Computed values

1. BN (space group F-43m), In on B's site, neutral: r2SCAN radial distance R of the 4 nearest N atoms from In 1.92 angstrom, In–N bond-stretching force constant (4 nearest N neighbours) 26.1 eV/Å²